Al2Y (P6/mmm), +1% biaxial strain in the (0001) plane; LDA; density of electronic states g(E) within roughly 0.2 eV on either side of the Fermi level: 0.401 states/eV per atom; mean magnitude of the group velocity on the Fermi surface: 5.713 10⁵ m/s; average in-plane stress (σxx + σyy)/2 (tensile > 0): 1.606 GPa
As2Ge2NbTi (P4mm); TPSS; density of electronic states g(E) within roughly 0.2 eV on either side of the Fermi level: 0.281 states/eV per atom